DFT results

crystal & space group & functional & DOS(EF) [per eV per atom] \\
\hline
tetragonal Y5AuGa2 & I4/mcm, #140 & DFT (r2SCAN) & 0.68 \\
orthorhombic Sc3IrB7 & Cmcm, #63 & DFT (r2SCAN) & 0.22 \\